First-principles data

MoOBr2(a) → MoBr2(a) + O(a) on the Si-terminated (112) face of the tetragonal polymorph of MoSi2; harmonic transition-state theory on RPBE//rev-vdW-DF2; 200 °C forward rate constant, log10(k/s⁻¹): 10.0; 300 °C forward rate constant, log10(k/s⁻¹): 10.5; 400 °C forward rate constant, log10(k/s⁻¹): 10.8; log10 of the backward rate constant in site⁻¹ s⁻¹ at 300 °C and unit coverages: 4.1
decomposition of the NiI adsorbate to Ni and I adatoms on nickel (111); harmonic transition-state theory on RPBE//rev-vdW-DF2; 200 °C forward rate constant, log10(k/s⁻¹): 10.7; 300 °C forward rate constant, log10(k/s⁻¹): 11.0; 400 °C forward rate constant, log10(k/s⁻¹): 11.2; log10 of the backward rate constant in site⁻¹ s⁻¹ at 300 °C and unit coverages: 11.5
the reaction cyclo[C(C(CH)(CH2))CCHC(CH2)CHCH]* + O* → cyclo[C(C(C)(CH2))CCHC(CH2)CHCH]* + OH* on Ru(10-15); harmonic transition-state theory on optB88-vdW//rev-vdW-DF2 (remark: the same calculation in rev-vdW-DF2 missed its lab check on barriers); log10 of the forward rate coefficient in s⁻¹ per surface site at 200 °C, for unit coverages of the reactants: -2.8; log10 of the forward rate coefficient in s⁻¹ per surface site at 300 °C, for unit coverages of the reactants: 0.0; log10 of the forward rate coefficient in s⁻¹ per surface site at 400 °C, for unit coverages of the reactants: 2.0; log10 of the backward rate constant in site⁻¹ s⁻¹ at 300 °C and unit coverages: 1.2
the reaction Al(CH3)3* → Al(CH3)2* + CH3* on Cu(111); harmonic transition-state theory on r2SCAN+rVV10//rev-vdW-DF2 (remark: the same calculation in rev-vdW-DF2 missed its lab check on barriers; only an estimate, as no saddle converged); 200 °C forward rate constant, log10(k/s⁻¹): 10.8; 300 °C forward rate constant, log10(k/s⁻¹): 11.2; 400 °C forward rate constant, log10(k/s⁻¹): 11.5; log10 of the backward rate constant in site⁻¹ s⁻¹ at 300 °C and unit coverages: 10.7; log10 of the reaction probability per gas-surface collision at 300 °C: 0.0
CH3N(CH2)NH2* → CH3N(CH)NH2* + H* on Rh(111); harmonic transition-state theory on r2SCAN+rVV10//rev-vdW-DF2 (remark: the same calculation in rev-vdW-DF2 missed its lab check on barriers; the slab's lower magnetic state isn't used); 200 °C forward rate constant, log10(k/s⁻¹): 8.1; 300 °C forward rate constant, log10(k/s⁻¹): 9.0; 400 °C forward rate constant, log10(k/s⁻¹): 9.6; log10 of the backward rate constant in site⁻¹ s⁻¹ at 300 °C and unit coverages: 6.7
the reaction MoCl4* → MoCl3* + Cl* on Mo(110) precovered with 10.7 O per nm², 1.12 nm² cell; harmonic transition-state theory on rev-vdW-DF2 (remark: this method missed its lab check on clean surfaces' barriers; it may split as it lands; a ligand has nearly left the adsorbed molecule; the layer has a lower arrangement that the search missed; may be too fast, as any rise to the separated fragments isn't counted); 200 °C forward rate constant, log10(k/s⁻¹): 12.0; 300 °C forward rate constant, log10(k/s⁻¹): 12.1; 400 °C forward rate constant, log10(k/s⁻¹): 12.1
splitting of chemisorbed CH3C(CH3)NH into adsorbed CH3C(CH3)N and a hydrogen adatom on Al-terminated Al3Ta(110); harmonic transition-state theory on optB88-vdW//rev-vdW-DF2 (remark: the same calculation in rev-vdW-DF2 missed its lab check on barriers; a structure isn't fully relaxed; the program warned about an electronic state); 200 °C forward rate constant, log10(k/s⁻¹): 2.6; 300 °C forward rate constant, log10(k/s⁻¹): 4.5; 400 °C forward rate constant, log10(k/s⁻¹): 5.7; log10 of the reaction probability per gas-surface collision at 300 °C: -1.5
reaction Cu(hfac)2* → Cu(CF3C(O)CC(CF3)O)(hfac)* + H* on Al-terminated θ-CuAl2(001) precovered with 3.8 CH3 per nm², 1.83 nm² cell, hfac: hexafluoroacetylacetonate; harmonic transition-state theory on rev-vdW-DF2 (remark: this method missed its lab check on clean surfaces' barriers; the surface itself rearranges; it may split as it lands; the search may have missed a lower arrangement of the layer; may be too fast, as any rise to the separated fragments isn't counted); 200 °C forward rate constant, log10(k/s⁻¹): -11.4; 300 °C forward rate constant, log10(k/s⁻¹): -7.1; 400 °C forward rate constant, log10(k/s⁻¹): -4.0